Task: estimate the ωB97M-V/SMD//B3LYP-D4 with no outer waters result for the monoanion [FeCl3(OH)(H2O)]⁻ in water solution (trigonal bipyramidal, sextet).
Answer: WBI_min(Fe–Cl) 0.46, largest WBI among the Fe–Cl bonds 0.47, Fe–OH Wiberg bond index 0.58 and Fe–O(H2O) WBI 0.10